{"formula": "Bi2S2Se", "sg": "Immm", "xc": "DFT (LDA)", "calculated band gap [eV]": 0.73}